formula & space group & system & method & remark & result \\
\hline
Mg2Ga9Al & P4/mmm & neutral Mg vacancy, 24-atom cell, from the pure elements & PET-MAD-S 1.6 (machine-learned potential) & - & E$_{f}$ 0.56 eV \\
ZnSc$_{3}$N & Imma & neutral Sc vacancy (13-fold site), 30-atom supercell & DFT (r2SCAN) & - & largest displacement of a host atom 0.244 Å \\
SnSi$_{8}$C(010) surface & Cm & 3.7 Å thick & HISS & - & theoretical minimum direct energy gap 1.713 eV \\
Hf3ZrC2N2 & P4mm & - & optB88-vdW & doubtful: the k-mesh, or the interpolation on it, may be too coarse & density of states within about 0.4 eV of the Fermi energy 0.190 states/eV per atom \\
RuSr$_{2}$LiO$_{6}$ & I4/m & - & DFT-LDA & - & density of states within about 0.2 eV of the Fermi energy 0.549 states/eV per atom; highest spin magnetic moment among all atomic sites 0.001 μ_B \\
GaAlTeSe & P3m1 & neutral Se vacancy (site 1 of 4), 48-atom cell, from the pure elements & rVV10 & - & E$_{f}$ 2.73 eV \\
Mg$_{2}$SSe(110) surface & I$\bar{4}$2d & 8.2 Å thick & PBEsol+D3(BJ) & - & E$_{surf}$ 0.78 J/m² \\
Cu3In2 & P-3m1 & neutral In vacancy, 45-atom cell, Cu-rich & vdW-DF2 & doubtful: it includes the strain energy of another functional's geometry & E$_{f}$ -0.22 eV \\